formula	space group	functional	remark	E_form [eV per atom]
Bi2InS4Cl	C2/m, #12	WC	doubtful: it includes the strain energy of another functional's geometry	-0.58
Zr6CN5	R32, #155	HSE06	-	-1.24